Calculated properties

Zn2SiO4 (Pbca), Mn on Si's site by the study of a defect (r2SCAN, against HSE06's band edges) -> defect's formation energy in mid-gap, under the growth that favours it 1.81 eV
barium gallium fluoride (BaGaF5) (P212121, orthorhombic) by DD-RSH-CAM with spin-orbit coupling -> computed band gap 12.42 eV
spinel MgRh2O4 (Fd-3m) by an optimally tuned hybrid with spin-orbit coupling -> computed band gap 2.97 eV
L12 Pt3Pb(111) surface (Pm-3m, cubic) by r²SCAN -> surface energy 1.06 J/m²
C15 LaAl2 by r2SCAN+rVV10 -> density 4.80 g/cm³, energy above competing phases -73 meV/atom, cohesive energy 4.45 eV/atom, states at Fermi level 0.61 per eV per atom [lab value: density 4.74 g/cm³ (X-ray density)]
BaAlBO4(010) surface (Cm, monoclinic) by r²SCAN -> ionization potential 6.15 eV
cesium bismuth telluride (CsBiTe2) (R-3m, rhombohedral), (10-17) slab by r2SCAN+rVV10 -> surface energy 0.33 J/m²
NaSn2S3 (Immm) by r2SCAN+rVV10 -> shear modulus 30 GPa, Young's modulus 76 GPa